Computed values

PBEsol predicts that LiO3Os in R-3c, rhombohedral has a ΔHf of -1.4 eV per atom.
LAK predicts that Hf8C3N3 in C2/m (remark: doubtful: it includes the strain energy of another functional's geometry) has a ΔHf of -1.2 eV per atom.
MACE-MPA-0 (machine-learned potential) gives CoFe3 in Pm-3m, cubic a ΔHf of 0.1 eV per atom.
SCAN gives Ge2TaTi in Pmm2, orthorhombic (remark: doubtful: it includes the strain energy of another functional's geometry) a ΔHf of -0.3 eV per atom.
WC predicts that Cs2PbGeBr6 in Fm-3m (remark: doubtful: it includes the strain energy of another functional's geometry) has a ΔHf of -1.3 eV per atom.
PBE predicts that AsBiO6Pb2 in P4/mmm, tetragonal has a ΔHf of -0.9 eV per atom.
r2SCAN predicts that CaCO3 in Ama2 has a ΔHf of -2.4 eV per atom. Measurements on CaCO3 (marble (calcite), R-3c) find a formation enthalpy of -1207 kJ/mol, or -2.502 eV/atom (298 K).
LDA predicts that InGa3O6 in R32 (remark: doubtful: it includes the strain energy of another functional's geometry) has a ΔHf of -2.1 eV per atom.
PBE gives AlCoNiTi in P4mm, tetragonal a ΔHf of -0.5 eV per atom.
PBE+D3 gives As5B3In2 in Imm2, orthorhombic a ΔHf of 0.1 eV per atom.
PET-OMat-S (machine-learned potential) gives BGaIn2N4 in Cm, monoclinic a ΔHf of 0.0 eV per atom.
PBEsol gives Cu4Ni in R-3m, rhombohedral a ΔHf of 0.0 eV per atom.
LDA gives As2In3P in C222_1, orthorhombic a ΔHf of -0.2 eV per atom.
PBE predicts that O9Pb3Ti2Zr in Pm, monoclinic has a ΔHf of -2.4 eV per atom.
PBE gives Ir4NbTi in F-43m, cubic (remark: doubtful: it includes the strain energy of another functional's geometry) a ΔHf of -0.3 eV per atom.
r2SCAN+SOC gives Hf3Nb5N8 in Pmm2 (remark: doubtful: it includes the strain energy of another functional's geometry) a ΔHf of -1.5 eV per atom.